First-principles data

crystal, space group, theory, result
S₇Sc₂Y₃, "Cm, monoclinic", r2SCAN, PDOS(EF) of yttrium 4d orbitals per eV per atom of Y 0.17; PDOS(EF) of scandium 3d orbitals per eV per atom of Sc 0.38; PDOS(EF) of sulfur 3p orbitals per eV per atom of S 0.020
BaMgPd₂, "Pmmn, orthorhombic", r2SCAN, PDOS(EF) of barium 5d orbitals per eV per atom of Ba 0.53; PDOS(EF) of palladium 4d orbitals per eV per atom of Pd 0.12
AgLa₅Si₃, "P-62m, hexagonal", r2SCAN, PDOS(EF) of lanthanum 5d orbitals per eV per atom of La 0.55; PDOS(EF) of lanthanum 4f orbitals per eV per atom of La 0.049; PDOS(EF) of silver 4d orbitals per eV per atom of Ag 0.015; PDOS(EF) of silicon 3p orbitals per eV per atom of Si 0.14
Al₂MnY₆, "P-62m, hexagonal", r2SCAN, PDOS(EF) of yttrium 4d orbitals per eV per atom of Y 0.62; PDOS(EF) of manganese 3d orbitals per eV per atom of Mn 0.35; PDOS(EF) of aluminum 3p orbitals per eV per atom of Al 0.35
Sc2Ti2SbAs, I4mm, r2SCAN, PDOS(EF) of scandium 3d orbitals per eV per atom of Sc 0.85; PDOS(EF) of titanium 3d orbitals per eV per atom of Ti 0.64; PDOS(EF) of antimony 5s orbitals per eV per atom of Sb 0.004; PDOS(EF) of antimony 5p orbitals per eV per atom of Sb 0.050; PDOS(EF) of arsenic 4s orbitals per eV per atom of As 0.004; PDOS(EF) of arsenic 4p orbitals per eV per atom of As 0.044
B₄Fe₄Zr, "P4₂/nmc, tetragonal", r2SCAN, PDOS(EF) of zirconium 4d orbitals per eV per atom of Zr 0.15; PDOS(EF) of iron 3d orbitals per eV per atom of Fe 0.56; PDOS(EF) of boron 2p orbitals per eV per atom of B 0.064
HfScZr₄, "Immm, orthorhombic", r2SCAN, PDOS(EF) of scandium 3d orbitals per eV per atom of Sc 0.25; PDOS(EF) of hafnium 5d orbitals per eV per atom of Hf 0.30; PDOS(EF) of zirconium 4d orbitals per eV per atom of Zr 0.52
CuGaNiTi, "F-43m, cubic", r2SCAN, PDOS(EF) of titanium 3d orbitals per eV per atom of Ti 0.81; PDOS(EF) of nickel 3d orbitals per eV per atom of Ni 0.37; PDOS(EF) of copper 3d orbitals per eV per atom of Cu 0.14; PDOS(EF) of gallium 4s orbitals per eV per atom of Ga 0.010; PDOS(EF) of gallium 4p orbitals per eV per atom of Ga 0.19
Y2Au12Si7, P-3, r2SCAN, PDOS(EF) of yttrium 4d orbitals per eV per atom of Y 0.42; PDOS(EF) of gold 5d orbitals per eV per atom of Au 0.091; PDOS(EF) of silicon 3p orbitals per eV per atom of Si 0.37
C₆NbTa₂Ti₃, "C2/m, monoclinic", r2SCAN, PDOS(EF) of titanium 3d orbitals per eV per atom of Ti 0.41; PDOS(EF) of tantalum 5d orbitals per eV per atom of Ta 0.35; PDOS(EF) of niobium 4d orbitals per eV per atom of Nb 0.52; PDOS(EF) of carbon 2p orbitals per eV per atom of C 0.15
Co₂Eu₂O₂SSe, "P3m1, trigonal", r2SCAN, PDOS(EF) of europium 5d orbitals per eV per atom of Eu 0.036; PDOS(EF) of europium 4f orbitals per eV per atom of Eu 1.20; PDOS(EF) of cobalt 3d orbitals per eV per atom of Co 0.13; PDOS(EF) of oxygen 2p orbitals per eV per atom of O 0.027; PDOS(EF) of selenium 4p orbitals per eV per atom of Se 0.016; PDOS(EF) of sulfur 3p orbitals per eV per atom of S 0.016
C₂Ca₂Rh, "P-3m1, trigonal", r2SCAN, PDOS(EF) of calcium 3d orbitals per eV per atom of Ca 0.41; PDOS(EF) of rhodium 4d orbitals per eV per atom of Rh 0.18; PDOS(EF) of carbon 2p orbitals per eV per atom of C 0.16